{"compound": "BaZrNb2O8", "space_group": "No. 164", "system": "(10-10) facet, thickness t = 5.1 Å", "method": "HSE06", "mean distance to the nearest neighbour [Å]": 1.877, "distance between the film's outermost nuclei [Å]": 6.967, "shortest distance between two atoms [Å]": 1.689}